Simulation summary

- B6 Mn4 O13 [#217]: r2SCAN+U shear modulus 75 GPa, modulus of elasticity 198 GPa
- Fe1 N1 Ni1 [#123]: DFT (r2SCAN) shear modulus 93 GPa, modulus of elasticity 241 GPa
- Ti2Cu2In [I4/mmm]: DFT (r2SCAN) shear modulus 63.5 GPa, modulus of elasticity 162 GPa
- Mn1 Ni1 Re2 Si2 [#40]: DFT (r2SCAN) shear modulus 150 GPa, modulus of elasticity 385 GPa
- B10 S2 Zr7 [#187]: DFT-PBE shear modulus 180.6 GPa, modulus of elasticity 421 GPa
- C1 N2 Ta6 [#149]: DFT (r2SCAN) shear modulus 159 GPa, modulus of elasticity 406 GPa
- LiRh4SbAs2 [P4/mmm]: DFT (r2SCAN) shear modulus 45 GPa, modulus of elasticity 122 GPa
- Lu2CoSi3 [P6/mmm]: DFT (r2SCAN) shear modulus 78 GPa, modulus of elasticity 191 GPa
- C3 Ca1 Cl2 [#164]: r2SCAN+rVV10 shear modulus 30 GPa, modulus of elasticity 76 GPa
- Ni1 O6 W2 [#136]: DFT (r2SCAN) shear modulus 119 GPa, modulus of elasticity 306 GPa
- SrAgAs [P63/mmc]: r2SCAN+rVV10 shear modulus 37 GPa, modulus of elasticity 92 GPa
- Be1 Eu1 N4 Si2 [#190]: DFT (r2SCAN) shear modulus 109 GPa, modulus of elasticity 273 GPa
- CsHgBr3 [Pm-3m]: r2SCAN+rVV10 shear modulus 12 GPa, modulus of elasticity 31 GPa
- CaThAl4 [P6/mmm]: DFT (r2SCAN) shear modulus 46 GPa, modulus of elasticity 109 GPa
- O2 Rb1 Sc1 [#194]: r2SCAN+rVV10 shear modulus 65.4 GPa, modulus of elasticity 164 GPa
- B8 Ta3 [#69]: DFT (r2SCAN) shear modulus 242 GPa, modulus of elasticity 564 GPa
- Cu1 Ge1 Y1 [#194], no spin: DFT (r2SCAN) shear modulus 60 GPa, modulus of elasticity 149 GPa
- Ce1 F6 Mg1 [#84]: r2SCAN+U shear modulus 37.4 GPa, modulus of elasticity 95 GPa
- Ba6 H2 O7 [#1]: DFT (r2SCAN) shear modulus 27 GPa, modulus of elasticity 71 GPa
- Be1 Pt1 Sc1 [#194], no spin: DFT (r2SCAN) shear modulus 31 GPa, modulus of elasticity 86 GPa
- BiPtTe [P3m1]: DFT (r2SCAN) shear modulus 15 GPa, modulus of elasticity 40 GPa
- La1 O4 Ta1 [#36]: r2SCAN+rVV10 shear modulus 73.2 GPa, modulus of elasticity 188 GPa
- Al1 Co1 O3 [#155]: r2SCAN+U shear modulus 169 GPa, modulus of elasticity 418 GPa
- Co1 La2 O6 Ti1 [#12]: r2SCAN+U shear modulus 64 GPa, modulus of elasticity 171 GPa
- B1 Ni1 [#194]: DFT-PBE shear modulus 71 GPa, modulus of elasticity 195 GPa
- galena (PbS) [#225]: DFT (r2SCAN) shear modulus 32.1 GPa, modulus of elasticity 81 GPa; vs measured: shear modulus = 33 GPa (cubic, polycrystal, 293 K), Young's modulus = 71.5 GPa (galena)
- In6 Pd2 Pt1 Rh2 [#123]: DFT-PBE shear modulus 29.2 GPa, modulus of elasticity 81 GPa
- In2 Ni1 Sc1 [#63]: DFT (r2SCAN) shear modulus 44 GPa, modulus of elasticity 115 GPa
- Al1 Th2 [#140]: DFT (r2SCAN) shear modulus 28 GPa, modulus of elasticity 75 GPa
- Sr4Cr5O9 [Cmmm]: r2SCAN+rVV10 shear modulus 78 GPa, modulus of elasticity 193 GPa
- Li1 Na1 O3 Ti1 [#12]: DFT (r2SCAN) shear modulus 75 GPa, modulus of elasticity 185 GPa
- Co1 Ni4 Re1 [#174]: DFT (r2SCAN) shear modulus 100 GPa, modulus of elasticity 265 GPa